- 3C-silicon carbide in F-43m, no. 216, ε$_{biax}$ = +1.5% in the (110) plane: PET-OMAD-S (machine-learned potential) energy relative to the unstrained cell 7.476 meV/atom, mean in-plane stress, positive in tension 7.574 GPa
- alpha-tungsten trioxide in P4/nmm, no. 129, +0.75% uniaxial strain parallel to [001]: PBEsol energy relative to the unstrained cell 0.345 meV/atom, uniaxial stress, positive in tension 1.372 GPa
- AlGaO3 in R3c, +3.6% biaxial strain in the (0001) plane, other dimensions held: SevenNet-l3i5 (machine-learned potential) energy relative to the unstrained cell 38.63 meV/atom, mean in-plane stress, positive in tension 17.07 GPa
- La$_2$InAl$_2$Sb in Imm2, no. 44, ε$_{biax}$ = -1% in the (001) plane: PET-OMat-S (machine-learned potential) energy relative to the unstrained cell 1.320 meV/atom, mean in-plane stress, positive in tension -0.805 GPa
- NbTeF2 in P4/mmm, +2.4% biaxial strain in the (001) plane: MACE-MPA-0 (machine-learned potential) energy relative to the unstrained cell 16.49 meV/atom, mean in-plane stress, positive in tension 4.493 GPa
- 2H-CuInO2 in P63/mmc, +3% uniaxial strain along [0001]: PET-OMAD-S (machine-learned potential) energy relative to the unstrained cell 9.339 meV/atom, uniaxial stress, positive in tension 7.305 GPa
- Mg$_2$Pb$_3$S$_4$Se in Imm2, no. 44, [001], [100] shear strain component = +1.5%: PBEsol energy relative to the unstrained cell 0.667 meV/atom, shear stress 0.596 GPa
- BaAg$_2$SnSe$_4$ in I222, no. 23, +3% uniaxial strain parallel to [001]: PBEsol energy relative to the unstrained cell 2.116 meV/atom, uniaxial stress, positive in tension 0.811 GPa